{"compound": "dissociative electron capture by gaseous IrOF3 to give IrF3 + O⁻", "method": "r2SCAN-D4//ωB97X-D3(BJ)", "remark": "not checked against measurements", "thermochemical threshold energy at 0 K [eV]": 2.94}
{"compound": "the gas-phase dissociative electron attachment e⁻ + GaMe3(OH2) → GaMe2(OH2)⁻ (as loosely held pieces) + CH3", "method": "ωB97M-V//ωB97X-D3(BJ)", "remark": "not checked against measurements", "thermochemical threshold energy at 0 K [eV]": 2.17}
{"compound": "IrClBr⁻ + Br dissociation channel of electron attachment to an isolated IrClBr2 molecule", "method": "ωB97M-V//ωB97X-D3(BJ)", "remark": "not checked against measurements", "thermochemical threshold energy at 0 K [eV]": -1.30}
{"compound": "gas-phase reaction e + Ta(SiH3)F4 → Ta(SiH3)F3 + F⁺ + 2e", "method": "PBE0-D3(BJ)//ωB97X-D3(BJ)", "remark": "not checked against measurements", "thermochemical threshold energy at 0 K [eV]": 23.29}
{"compound": "gas-phase dissociative ionization e⁻ + Se(vinyl)Cl → SeCl⁺ + C2H3 + 2 e⁻", "method": "ωB97M-V//ωB97X-D3(BJ)", "remark": "not checked against measurements", "thermochemical threshold energy at 0 K [eV]": 12.34}
{"compound": "dissociative electron capture by gaseous RuCl3(NH2) to give RuCl2(NH2) + Cl⁻", "method": "CCSD(T)//ωB97X-D3(BJ)", "remark": "not checked against measurements; some of this molecule's thresholds have a large triples correction", "thermochemical threshold energy at 0 K [eV]": -0.84}
{"compound": "gas-phase ion-pair formation e⁻ + InMe2(OCH2CF3) → InMe(OCH2CF3)⁺ + CH3⁻ + e⁻", "method": "PBE0-D3(BJ)//ωB97X-D3(BJ)", "remark": "not checked against measurements", "thermochemical threshold energy at 0 K [eV]": 9.25}
{"compound": "gas-phase dissociative ionization e⁻ + TeH(OMe) → Te(OMe)⁺ + H + 2 e⁻", "method": "r2SCAN-D4//ωB97X-D3(BJ)", "remark": "not checked against measurements", "thermochemical threshold energy at 0 K [eV]": 10.79}
{"compound": "SiH3⁻ + SiH2Cl fragmentation channel in DEA to gaseous Si2H5Cl", "system": "parent molecule: chlorodisilane", "method": "r2SCAN-D4//ωB97X-D3(BJ)", "remark": "not checked against measurements", "thermochemical threshold energy at 0 K [eV]": 1.73}
{"compound": "gas-phase ion-pair formation e⁻ + ScCl3(NHMe2) → ScCl3⁻ + HNMe2⁺ + e⁻", "method": "PBE0-D3(BJ)//ωB97X-D3(BJ)", "remark": "not checked against measurements", "thermochemical threshold energy at 0 K [eV]": 7.97}
{"compound": "gas-phase dissociative electron attachment e⁻ + SiH3(CH2SiMe3) → SiH3 + CH2SiMe3⁻", "method": "PBE0-D3(BJ)//ωB97X-D3(BJ)", "remark": "not checked against measurements", "thermochemical threshold energy at 0 K [eV]": 2.91}
{"compound": "gas-phase electron-impact dissociative ionization e + B(CF3)Cl2 → BCl2⁺ + CF3 + 2e", "method": "r2SCAN-D4//ωB97X-D3(BJ)", "remark": "not checked against measurements", "thermochemical threshold energy at 0 K [eV]": 11.41}
{"compound": "gas-phase dissociative ionization e⁻ + GeHMeCl → GeHMe + Cl⁺ + 2 e⁻", "method": "ωB97M-V//ωB97X-D3(BJ)", "remark": "not checked against measurements", "thermochemical threshold energy at 0 K [eV]": 16.05}
{"compound": "gas-phase ion-pair formation e⁻ + Te(OH)(OMe) → Te(OMe)⁺ + OH⁻ + e⁻", "method": "CCSD(T)//ωB97X-D3(BJ)", "remark": "not checked against measurements", "thermochemical threshold energy at 0 K [eV]": 9.43}
{"compound": "dissociative electron capture by gaseous PdOF to give PdF + O⁻", "method": "PBE0-D3(BJ)//ωB97X-D3(BJ)", "remark": "not checked against measurements", "thermochemical threshold energy at 0 K [eV]": 1.49}
{"compound": "dissociative electron capture by gaseous CF2I to give CFI + F⁻", "method": "B2GP-PLYP-D3(BJ)//ωB97X-D3(BJ)", "remark": "not checked against measurements", "thermochemical threshold energy at 0 K [eV]": 0.82}